Computed values

Task: estimate the r²SCAN+rVV10 result for Hg<sub>In</sub> in B<sub>2</sub>FeInO<sub>6</sub> (R-3) (1 in 7) (remark: not the ground state).
Answer: ΔE<sub>sub</sub> 5.01 eV

Task: estimate the MACE-MPA-0 (machine-learned potential) result for Ir<sub>Rh</sub> (next to 6 Al and 3 U) in AlRhU (P-62m) (1 in 9).
Answer: ΔE<sub>sub</sub> -0.24 eV

Q: What does DFT (LDA) give for Sn<sub>In</sub> (site 5 of 5) in GaIn<sub>7</sub>Te<sub>8</sub> (C2) (1 in 14) (remark: doubtful: it includes the strain energy of another functional's geometry)?
A: The ΔE<sub>sub</sub> is 0.73 eV.

Q: What does SG4 give for Zn<sub>Pt</sub> (site 1 of 5) in AuPt<sub>12</sub>Sb<sub>3</sub> (P4/mmm) (1 in 24) (remark: doubtful: it includes the strain energy of another functional's geometry)?
A: The ΔE<sub>sub</sub> is -0.94 eV.

Q: What does r²SCAN-L give for Zr<sub>Sc</sub> (site 3 of 3) in InN<sub>4</sub>Sc<sub>3</sub> (Cmmm) (1 in 12) (remark: doubtful: it includes the strain energy of another functional's geometry)?
A: The ΔE<sub>sub</sub> is 0.40 eV.

Task: estimate the r²SCAN+D3(BJ)-ATM result for Sb<sub>Se</sub> (site 3 of 7) in SSe<sub>7</sub>Sn<sub>3</sub>Ti (Pm) (1 in 14) (remark: doubtful: it includes the strain energy of another functional's geometry).
Answer: ΔE<sub>sub</sub> 1.42 eV

Task: estimate the hybrid DFT (HSE06) result for Zn substituting for Al in Ca3AuAl3Ge2 (P31m) (1 in 9).
Answer: ΔE<sub>sub</sub> 0.08 eV

Q: What does hybrid DFT (HSE06) give for Si substituting for P in LaCrP2O8 (P-3) (1 in 6)?
A: The ΔE<sub>sub</sub> is 1.91 eV.

Task: estimate the SevenNet-l3i5 (machine-learned potential) result for Sn substituting for Ga (site 2 of 2) in VGa3 (I4/mmm) (1 in 27).
Answer: ΔE<sub>sub</sub> 0.81 eV

Task: estimate the GAM result for Ag<sub>In</sub> (site 2 of 2) in super-Cmcm InSb (1 in 12) (remark: doubtful: it includes the strain energy of another functional's geometry).
Answer: ΔE<sub>sub</sub> 0.44 eV

Q: What does MACE-MPA-0 (machine-learned potential) give for K substituting for Ba in NaBa3RuO6 (R-3c) (1 in 12) (remark: not the ground state)?
A: The ΔE<sub>sub</sub> is 2.55 eV.

Q: What does r²SCAN+rVV10 give for Co substituting for Rh in TiIr6Rh (Fm-3m) (1 in 4) (remark: doubtful)?
A: The ΔE<sub>sub</sub> is 0.36 eV.

Q: What does vdW-DF3-opt1 give for Ti<sub>Sc</sub> in AlIn<sub>2</sub>N<sub>4</sub>Sc (Amm2) (1 in 4) (remark: doubtful: it includes the strain energy of another functional's geometry)?
A: The ΔE<sub>sub</sub> is 0.68 eV.

Q: What does DFT (r2SCAN) give for Ga substituting for Pt in Mg4Pt2PdAu (R-3m) (1 in 8)?
A: The ΔE<sub>sub</sub> is 1.40 eV.

Q: What does rev-vdW-DF2 give for As<sub>Ge</sub> (5-fold site) in Ge<sub>3</sub>LaRu (I4mm) (1 in 15) (remark: doubtful: it includes the strain energy of another functional's geometry)?
A: The ΔE<sub>sub</sub> is -0.44 eV.

Q: What does DFT (r2SCAN) give for Nb substituting for Hf in a sheet of HfTiS4 (1 in 6) (remark: doubtful)?
A: The ΔE<sub>sub</sub> is 2.07 eV.